First-principles data

Task: estimate the hybrid DFT (HSE06) result for BiHfMg2O6 (space group R3, no. 146).
Answer: high-frequency dielectric constant ε_∞ 4.89, refractive index 2.21, birefringence 0.079, below-gap reflectance 0.142 and electronic polarisability 16.1 Å³ per formula unit

Task: estimate the r²SCAN and r²SCAN+rVV10 result for MgSb2Te4 (space group R-3m, no. 166).
Answer: high-frequency dielectric constant ε_∞ 19.9, lattice contribution to the static dielectric constant 52.2, refractive index 4.47, birefringence 0.815, below-gap reflectance 0.402 and electronic polarisability 45.0 Å³ per formula unit

Q: What does DFT (r2SCAN) give for monoclinic beta-MoO3?
A: The high-frequency dielectric constant ε_∞ is 5.28, the lattice contribution to the static dielectric constant is 44.0, the refractive index is 2.30, the birefringence is 0.505, the below-gap reflectance is 0.155 and the electronic polarisability is 7.64 Å³ per formula unit.
As measured, MoO3 (Pnma) has an electronic permittivity of 5 (300 K, average over directions) and a refractive index of 2.3.

Task: estimate the r²SCAN+U+rVV10 and HSE06 result for CoMnSe2 (space group P-4m2).
Answer: high-frequency dielectric constant ε_∞ 6.53, lattice contribution to the static dielectric constant 2.92, refractive index 2.56, birefringence 0.487, below-gap reflectance 0.191 and electronic polarisability 14.2 Å³ per formula unit

Task: estimate the hybrid DFT (HSE06) result for Ga2O7Ti2 (space group P2_1/c, no. 14).
Answer: high-frequency dielectric constant ε_∞ 3.70, refractive index 1.92, birefringence 0.090, below-gap reflectance 0.100 and electronic polarisability 15.6 Å³ per formula unit

Q: What does hybrid DFT (HSE06) give for CaLaMo2O8 (space group I-4)?
A: The high-frequency dielectric constant ε_∞ is 4.20, the refractive index is 2.05, the birefringence is 0.022, the below-gap reflectance is 0.118 and the electronic polarisability is 20.2 Å³ per formula unit.

Task: estimate the hybrid DFT (HSE06) result for C6Cs2FeN6Na (space group P2_1/c, no. 14).
Answer: high-frequency dielectric constant ε_∞ 2.43, refractive index 1.56, birefringence 0.016, below-gap reflectance 0.047 and electronic polarisability 24.1 Å³ per formula unit

Q: What does hybrid DFT (HSE06) give for RbCu2VS4 (space group Ama2)?
A: The high-frequency dielectric constant ε_∞ is 4.90, the refractive index is 2.21, the birefringence is 0.282, the below-gap reflectance is 0.143 and the electronic polarisability is 24.8 Å³ per formula unit.

Task: estimate the hybrid DFT (HSE06) result for CuBr-IV (space group P4/nmm).
Answer: high-frequency dielectric constant ε_∞ 4.28, refractive index 2.07, birefringence 0.101, below-gap reflectance 0.121 and electronic polarisability 5.32 Å³ per formula unit
When CuBr (F-43m) is measured, the electronic permittivity is 4.4 (optical dielectric constant) and the refractive index is 2.12 (printed as n_e).

Q: What does r²SCAN and r²SCAN+rVV10 give for Cu2CrSe4 (space group I-42m)?
A: The high-frequency dielectric constant ε_∞ is 11.0, the lattice contribution to the static dielectric constant is 0.68, the refractive index is 3.32, the birefringence is 0.395, the below-gap reflectance is 0.289 and the electronic polarisability is 28.1 Å³ per formula unit.

Q: What does DFT (r2SCAN) give for Ca3Ga3O14SbSi2 (space group P321, no. 150)?
A: The high-frequency dielectric constant ε_∞ is 3.14, the refractive index is 1.77, the birefringence is 0.028, the below-gap reflectance is 0.078, the electronic polarisability is 28.2 Å³ per formula unit and the highest polar longitudinal optical phonon frequency is 1037 cm^-1.

Task: estimate the DFT (r2SCAN) result for InIr2Nb2Sb (space group I-42d, no. 122).
Answer: high-frequency dielectric constant ε_∞ 20.4, lattice contribution to the static dielectric constant 10.4, refractive index 4.51, birefringence 0.039, below-gap reflectance 0.406 and electronic polarisability 24.7 Å³ per formula unit

Q: What does r²SCAN and r²SCAN+rVV10 give for Mo2S6W (space group P-6m2, no. 187)?
A: The high-frequency dielectric constant ε_∞ is 10.8, the lattice contribution to the static dielectric constant is 0.06, the refractive index is 3.29, the birefringence is 1.484, the below-gap reflectance is 0.285 and the electronic polarisability is 30.7 Å³ per formula unit.

Q: What does DFT (r2SCAN) give for YWN3 (space group Cmcm)?
A: The high-frequency dielectric constant ε_∞ is 7.41, the lattice contribution to the static dielectric constant is 10.3, the refractive index is 2.72, the birefringence is 0.374, the below-gap reflectance is 0.214 and the electronic polarisability is 11.1 Å³ per formula unit.

Q: What does hybrid DFT (HSE06) give for Cu3S8Ta2Tl3 (space group C2, no. 5)?
A: The high-frequency dielectric constant ε_∞ is 5.97, the refractive index is 2.44, the birefringence is 0.121, the below-gap reflectance is 0.176 and the electronic polarisability is 56.8 Å³ per formula unit.

Task: estimate the hybrid DFT (HSE06) result for Mo2Sb2O11 (space group R-3m).
Answer: high-frequency dielectric constant ε_∞ 3.41, refractive index 1.85, birefringence 0.081, below-gap reflectance 0.088 and electronic polarisability 23.9 Å³ per formula unit

Task: estimate the r²SCAN+U+rVV10 and HSE06 result for Bi2Cl3FeO7Se2 (space group P2_1/m, no. 11).
Answer: high-frequency dielectric constant ε_∞ 4.66, lattice contribution to the static dielectric constant 17.9, refractive index 2.16, birefringence 0.097, below-gap reflectance 0.135 and electronic polarisability 32.7 Å³ per formula unit

Q: What does hybrid DFT (HSE06) give for double perovskite Ba2InNbO6?
A: The high-frequency dielectric constant ε_∞ is 4.31, the refractive index is 2.08, the birefringence is 0.000, the below-gap reflectance is 0.122 and the electronic polarisability is 17.9 Å³ per formula unit.

Task: estimate the hybrid DFT (HSE06) result for BaPtSbO6 (space group P312).
Answer: high-frequency dielectric constant ε_∞ 4.50, refractive index 2.12, birefringence 0.415, below-gap reflectance 0.129 and electronic polarisability 18.1 Å³ per formula unit

Task: estimate the r²SCAN and r²SCAN+rVV10 result for Ba3O7Sn2 (space group Cmmm, no. 65).
Answer: high-frequency dielectric constant ε_∞ 4.14, lattice contribution to the static dielectric constant 16.3, refractive index 2.03, birefringence 0.050, below-gap reflectance 0.116 and electronic polarisability 22.5 Å³ per formula unit

Task: estimate the hybrid DFT (HSE06) result for O4VW (space group I4_1md, no. 109).
Answer: high-frequency dielectric constant ε_∞ 6.03, refractive index 2.46, birefringence 0.079, below-gap reflectance 0.177 and electronic polarisability 9.80 Å³ per formula unit

Q: What does DFT (r2SCAN) give for BaO4Y2 (space group Pnma, no. 62)?
A: The high-frequency dielectric constant ε_∞ is 4.01, the lattice contribution to the static dielectric constant is 13.9, the refractive index is 2.00, the birefringence is 0.029, the below-gap reflectance is 0.111 and the electronic polarisability is 13.0 Å³ per formula unit.

Q: What does hybrid DFT (HSE06) give for Na4NpO4(OH)3·2H2O (space group P-1)?
A: The high-frequency dielectric constant ε_∞ is 2.44, the refractive index is 1.56, the birefringence is 0.055, the below-gap reflectance is 0.048 and the electronic polarisability is 17.8 Å³ per formula unit.

Q: What does hybrid DFT (HSE06) give for Ni2VO3(PO4) (space group Cm)?
A: The high-frequency dielectric constant ε_∞ is 3.98, the refractive index is 2.00, the birefringence is 0.049, the below-gap reflectance is 0.110 and the electronic polarisability is 14.5 Å³ per formula unit.